- Fe7Mn (No. 65), (010) facet, film 3.9 angstroms in thickness: PBEsol (remark: doubtful) calculated band gap 0.00 eV
- NdNi2Sb2 (P4/nmm), (100) surface, 4.4 Å film: PBEsol+DMFT largest lasting moment of a d shell in the paramagnet 0.079 μB, largest instantaneous moment of a d shell 0.995 μB, mass enhancement of the quasiparticles 1.257